elementary step RuO(OH)* → RuO* + OH* on the Ru/Si-terminated (110) surface of RuSi in the CsCl structure type
functional: rev-vdW-DF2
Ru-O separation at the saddle point for the dissociating bond: 2.78 Å
ν‡ (magnitude of the imaginary frequency, fixed slab): 63 cm-1
net Bader charge of the adsorbate at the transition state: -1.93 e
zero-point energy correction to the forward activation energy: -0.03 eV

reaction RuO(dmpd)* → Ru(dmpd)* + O* on Ru(10-15), dmpd: 2,4-dimethylpentadienyl
functional: rev-vdW-DF2
remark: the barrier may be too low, as DFT didn't follow the whole path
Ru-O separation at the saddle point for the dissociating bond: 2.40 Å
ν‡ (magnitude of the imaginary frequency, fixed slab): 145 cm-1
net Bader charge of the adsorbate at the transition state: -1.03 e
zero-point energy correction to the forward activation energy: -0.03 eV